monoclinic Sn2SSe3 (Pm, monoclinic), atomically thin sheet, 1 layer thick by PBE+D3(BJ) => nearest-neighbor distance averaged over all atoms 2.663 Å, thickness d from the bottommost to the topmost atom 3.234 Å, unit-cell parameter a 3.787 Å, lattice parameter b 6.549 Å
orthorhombic scandium tantalum germanide (ScTaGe4) (F222, orthorhombic), (1 1 0) surface plane, film 8.9 angstroms in thickness by PBE => nearest-neighbor distance averaged over all atoms 2.624 Å, film thickness t from the outermost nuclear positions 8.134 Å, minimum interatomic distance 2.578 Å
ZrTiN2 (C2/m), (010) surface, 9.3 Å film by PBEsol => nearest-neighbor distance averaged over all atoms 2.077 Å, film thickness t from the outermost nuclear positions 7.666 Å, minimum interatomic distance 1.975 Å
triclinic SnSeS (P1, triclinic), atomically thin sheet, 1 layer thick by PBE+D3(BJ) => nearest-neighbor distance averaged over all atoms 2.628 Å, thickness d from the bottommost to the topmost atom 3.249 Å, unit-cell parameter a 6.482 Å, lattice parameter b 11.23 Å
TaNbWC3 (I4mm), (110) surface, 8.8 Å film by LDA => nearest-neighbor distance averaged over all atoms 2.098 Å, film thickness t from the outermost nuclear positions 6.711 Å, minimum interatomic distance 2.007 Å
γ''-FeN, (1 1 0) surface plane, film 6.0 angstroms in thickness by PBE => nearest-neighbor distance averaged over all atoms 1.775 Å, film thickness t from the outermost nuclear positions 4.567 Å, minimum interatomic distance 1.743 Å
rhombohedral In2O3, (0001) surface plane, film 9.7 angstroms in thickness by PBEsol => nearest-neighbor distance averaged over all atoms 2.075 Å, film thickness t from the outermost nuclear positions 7.354 Å, minimum interatomic distance 1.985 Å
monoclinic gallium selenide (GaSe) (C2/m, monoclinic), atomically thin sheet, 2L by r²SCAN+D3(BJ) => nearest-neighbor distance averaged over all atoms 2.443 Å, thickness d from the bottommost to the topmost atom 8.788 Å, average layer-to-layer distance 5.610 Å
MgZnO2 (P3m1), (11-20) surface, 8.2 Å film by PBEsol => nearest-neighbor distance averaged over all atoms 1.921 Å, film thickness t from the outermost nuclear positions 6.528 Å, minimum interatomic distance 1.861 Å
rhombohedral scandium tantalum carbide (ScTaC2) (R-3m, rhombohedral), (11-20) surface plane, film 4.8 angstroms in thickness by PBEsol => nearest-neighbor distance averaged over all atoms 2.156 Å, film thickness t from the outermost nuclear positions 3.153 Å, minimum interatomic distance 2.108 Å
orthorhombic Mn-Fe-Ni compound MnFe2Ni3 (Pmmm, orthorhombic), (1 1 0) surface plane, film 4.0 angstroms in thickness by PBEsol => nearest-neighbor distance averaged over all atoms 2.368 Å, film thickness t from the outermost nuclear positions 2.436 Å, minimum interatomic distance 2.349 Å
monoclinic BiSbTe4 (C2/m, monoclinic), (0 1 0) surface plane, film 9.2 angstroms in thickness by PBEsol => nearest-neighbor distance averaged over all atoms 2.870 Å, film thickness t from the outermost nuclear positions 7.455 Å, minimum interatomic distance 2.815 Å
L10 NiCu (P4/mmm, tetragonal), (1 1 0) surface plane, film 5.2 angstroms in thickness by PBEsol => nearest-neighbor distance averaged over all atoms 2.440 Å, film thickness t from the outermost nuclear positions 3.496 Å, minimum interatomic distance 2.420 Å
rhombohedral HfZrCN (R3m, rhombohedral), (11-20) surface plane, film 4.9 angstroms in thickness by PBE => nearest-neighbor distance averaged over all atoms 2.202 Å, film thickness t from the outermost nuclear positions 3.311 Å, minimum interatomic distance 2.125 Å
2H delafossite CuInO2, (11-20) surface plane, film 6.6 angstroms in thickness by PBEsol => nearest-neighbor distance averaged over all atoms 1.889 Å, film thickness t from the outermost nuclear positions 5.006 Å, minimum interatomic distance 1.811 Å
PtPdF8 (C2), (100) surface, 6.7 Å film by PBE => nearest-neighbor distance averaged over all atoms 1.915 Å, film thickness t from the outermost nuclear positions 6.213 Å, minimum interatomic distance 1.878 Å
rhombohedral Pb2SeTe (R-3m, rhombohedral), (11-20) surface plane, film 6.6 angstroms in thickness by LDA => nearest-neighbor distance averaged over all atoms 2.981 Å, film thickness t from the outermost nuclear positions 4.445 Å, minimum interatomic distance 2.924 Å
cerussite (PbCO3) (Pnma), (001) surface, 12.8 Å film by PBE => nearest-neighbor distance averaged over all atoms 1.550 Å, film thickness t from the outermost nuclear positions 11.61 Å, minimum interatomic distance 1.271 Å
Ni6Ge2P (P-62m), (10-10) surface, 5.3 Å film by PBEsol => nearest-neighbor distance averaged over all atoms 2.262 Å, film thickness t from the outermost nuclear positions 3.697 Å, minimum interatomic distance 2.186 Å
orthorhombic NiSi (Pnma, orthorhombic), (1 0 0) surface plane, film 10.3 angstroms in thickness by PBE => nearest-neighbor distance averaged over all atoms 2.285 Å, film thickness t from the outermost nuclear positions 9.346 Å, minimum interatomic distance 2.246 Å
trigonal indium gallium aluminum oxide (InGaAl2O6) (P-3m1, trigonal), (10-10) surface plane, film 5.5 angstroms in thickness by PBEsol => nearest-neighbor distance averaged over all atoms 1.865 Å, film thickness t from the outermost nuclear positions 4.760 Å, minimum interatomic distance 1.723 Å
antiferrodistortive SrTiO3, (1 0 0) surface plane, film 8.3 angstroms in thickness by PBE => nearest-neighbor distance averaged over all atoms 2.014 Å, film thickness t from the outermost nuclear positions 7.623 Å, minimum interatomic distance 1.767 Å
monoclinic Al-Cu compound Al2Cu (P2/m, monoclinic), (0 0 1) surface plane, film 13.2 angstroms in thickness by PBEsol => nearest-neighbor distance averaged over all atoms 2.593 Å, film thickness t from the outermost nuclear positions 11.08 Å, minimum interatomic distance 2.549 Å
triclinic Sb4Se3Te3 (P-1, triclinic), atomically thin sheet, 2L by PBE+D3(BJ) => nearest-neighbor distance averaged over all atoms 2.875 Å, thickness d from the bottommost to the topmost atom 17.54 Å, average layer-to-layer distance 9.946 Å